- hexagonal La2O3 in P-3m1, N on O's site next to N on O's site, charge +2, spin 1, on the O site with 6 La at a mean 2.73 Å and the O site with 4 La at a mean 2.39 Å, about Cs symmetry, nucleus: La with 6 O at 2.31 to 2.75 Å and 1 N at 2.70 Å, 2.7 Å from the atom with the most spin: PBEsol on HSE06 geometries (remark: the isotropic part lacks core polarization) isotropic hyperfine constant a_iso of ¹³⁹La 30.5 MHz, lanthanum-139 axial hyperfine parameter b (with A∥ = a + 2b) 7.52 MHz